Calculated properties

## Si DB (back bonds: 2 Ge, 1 O) near the HfO2/SiO2/Si0.75Ge0.25(001) interface (Si0.75Ge0.25 pseudomorphic to Si), 0.4 Å into the Si0.75Ge0.25 from interface 4, the lower (001) face of Si0.75Ge0.25 against SiO2, total charge 0, reaction: Si• + HF → Si-F + H
r²SCAN+rVV10 results
remark: one path at one site in one model; the released atom ends up bonded, not free; an end point may not be fully relaxed; more than one step, with one saddle converged; the path dips below its start; not checked against measurements
energy barrier from the initial state to the transition state: 1.52 eV

## a regular Ge-Ge bond near the interface of GeO2 on Ge(001), 1.1 Å into the Ge from interface 1, total charge 0, reaction: Ge-Ge + HCl → Ge-Cl + H-Ge
HISS results
remark: one path at one site in one model; may include a change elsewhere in the stack; not checked against measurements
energy barrier from the initial state to the transition state: 2.21 eV
reverse barrier: 0.76 eV
reaction energy, ΔE: 1.45 eV

## a Ga dangling bond (backed by three N) near the interface of SiO2 on the polar faces of Al0.25Ga0.75N, 0.6 Å into the Al0.25Ga0.75N from interface 1, the metal face, (0001), of Al0.25Ga0.75N against SiO2, total charge 0, reaction: Ga• + H2O → Ga-OH + H
HISS results
remark: one path at one site in one model; the released atom ends up bonded, not free; not checked against measurements
energy barrier from the initial state to the transition state: 2.00 eV

## host Al-O bond close to the interface of an amorphous Al2O3 film on amorphous Si3N4, 1.1 Å into the amorphous Al2O3 from interface 1, total charge 0, reaction: Al-O + H2 → Al-H + H-O
HISS results
remark: one path at one site in one model; not checked against measurements
energy barrier from the initial state to the transition state: 1.53 eV
reverse barrier: 0.57 eV
reaction energy, ΔE: 0.96 eV

## SiO2/Si0.75Ge0.25(110) strained to Si, Si dangling bond (backed by three Si, a centre of the Pb family) near the interface, 0.7 Å into the Si0.75Ge0.25 from interface 2, total charge 0, reaction: Si• + HF → Si-F + H
HSE06 results
remark: one path at one site in one model; the released atom ends up bonded, not free; not checked against measurements
energy barrier from the initial state to the transition state: 1.01 eV
reverse barrier: 1.19 eV
reaction energy, ΔE: -0.18 eV

## unsaturated bond on a Ge atom bonded to three other Ge atoms, close to the interface of SiO2 on Ge(001), 1.1 Å into the Ge from interface 2, total charge 0, reaction: Ge• + H2O → Ge-OH + H
r2SCAN results
remark: one path at one site in one model; the released atom ends up bonded, not free; a higher saddle may be missing; not checked against measurements
energy barrier from the initial state to the transition state: 1.72 eV
reverse barrier: 0.67 eV

## an O vacancy near the interface of Al2O3 on Ge(001), 6.0 Å into the amorphous Al2O3 from interface 1, the upper (001) face of Ge against Al2O3, total charge +1, reaction: H in the O vacancy → the vacancy + H on a nearby anion
r2SCAN results
remark: one path at one site in one model; a route with other bond changes is lower; not checked against measurements
energy barrier from the initial state to the transition state: 3.04 eV
reverse barrier: 0.87 eV

## a regular Hf-O bond near the interface of HfO2 on GaN(0001), 1.4 Å into the amorphous HfO2 from interface 1, the Ga face, (0001), of GaN against HfO2, total charge 0, reaction: among the atoms of Hf-O + H2, a step that breaks H-H and forms O-H, Hf-H and Hf-H
RPBE results
remark: one path at one site in one model; a more direct path may be much lower; not checked against measurements
energy barrier from the initial state to the transition state: 0.95 eV
reverse barrier: 1.00 eV